Compound	Symmetry	Case	Functional	Highest principal lattice thermal conductivity at 300 K from the Peierls–Boltzmann equation with the HSE06 hybrid functional [W/m·K]	Isotopically pure mean κ_L at 300 K (HSE06, BTE) [W/m·K]	Relative contribution of four-phonon processes to the scattering of heat-carrying modes at 300 K, from the Boltzmann transport equation with HSE06 [%]	Thermal-conductivity-weighted median phonon mean free path at 300 K from HSE06 BTE calculations [nm]	Phonon thermal conductivity along a at 300 K from the BTE with HSE06 force constants [W/m·K]	κ_ph,b (300 K, HSE06 BTE) [W/m·K]
orthorhombic K2AgGaAs2	Ibam	temperature: 300	HSE06	1.08	0.81	14.0	14.0	0.77	0.57